Simulation summary

formula; space group; case; functional; remark; electron band mass [m_e]; lab value
Cd5PbS5Se; P3m1, #156; at 0.5 GPa; PBE+D3(BJ); -; 0.22; -
SnSi3Se8; P-4, #81; -; PBEsol; -; 0.41; -
Sb2Se3; Pnma; -1.5% uniaxial strain along [001]; PBE+D3(BJ); doubtful: the k-points may have missed a band edge, or a crossing of bands; 0.22; unstrained Sb2Se3 (Pnma): electron mass 2.2 m_e
AlB3N4; Imm2, #44; -; r2SCAN; -; 0.65; -
Li5F3Cl2; R-3m, #166; at 3 GPa; r2SCAN; -; 0.76; -
Y2Ga2AlN5; R-3m, #166; -; PBEsol; -; 0.33; -
Al2PSb; R3m, #160; -3% uniaxial strain along [0001]; PBE; -; 0.16; -
ZrSi4C5; P3m1, #156; -; PBEsol; -; 0.70; -